Calculations on Ti at the coincidence interface of Ru(0001) with β-Si3N4(0001) (most stable site, one solute atom per 1.58 nm², matched at 25:3 surface cells, rotated by 30°, Si3N4 strained by 2.6% and 2.6%) with r²SCAN (remark: an idealized interface, with no sites tried inside the Si3N4) yield a Hirshfeld magnetic moment of the Ti solute of 0.00 μB.